First-principles data

Y$_{4}$C$_{2}$BiS (space group #187) | r2SCAN | states at Fermi level with spin-orbit coupling: 0.16 per eV per atom
Ag$_{3}$SnBr$_{2}$F$_{6}$ (space group #12) | r2SCAN | states at Fermi level with spin-orbit coupling: 0.40 per eV per atom
Mg6Ir5In (space group Cmmm) | r2SCAN | states at Fermi level with spin-orbit coupling: 0.31 per eV per atom
KHgZnF6 (space group P-31c) | r2SCAN | states at Fermi level with spin-orbit coupling: 0.40 per eV per atom
Mg$_{5}$RhAu$_{6}$ (space group #71) | r2SCAN | states at Fermi level with spin-orbit coupling: 0.34 per eV per atom
TaAgAl$_{2}$ (space group #123) | r2SCAN | states at Fermi level with spin-orbit coupling: 0.24 per eV per atom
Sc$_{4}$SiTe$_{3}$ (space group #13) | r2SCAN | states at Fermi level with spin-orbit coupling: 0.46 per eV per atom
CrPt$_{6}$Ag (space group #123) | r2SCAN | states at Fermi level with spin-orbit coupling: 0.99 per eV per atom
Hf$_{2}$PdAl (space group #129) | r2SCAN | states at Fermi level with spin-orbit coupling: 0.50 per eV per atom
Hf$_{5}$Co$_{4}$Pd (space group #123) | r2SCAN | states at Fermi level with spin-orbit coupling: 0.56 per eV per atom
Ir$_{8}$In (space group #139) | r2SCAN | states at Fermi level with spin-orbit coupling: 1.04 per eV per atom
NbTeSe$_{2}$ (space group #10) | r²SCAN+rVV10 | states at Fermi level with spin-orbit coupling: 0.53 per eV per atom
La$_{8}$Ir$_{3}$ (space group #148) | r2SCAN | states at Fermi level with spin-orbit coupling: 1.02 per eV per atom | cohesive energy with spin-orbit coupling: 5.04 eV/atom
Ba3Y2OsO9 (space group P-3m1) | r2SCAN | states at Fermi level with spin-orbit coupling: 0.25 per eV per atom
Pt$_{7}$In$_{3}$ (space group #12) | r2SCAN | states at Fermi level with spin-orbit coupling: 0.49 per eV per atom
CaPd$_{5}$Au$_{6}$ (space group #65) | r2SCAN | states at Fermi level with spin-orbit coupling: 0.35 per eV per atom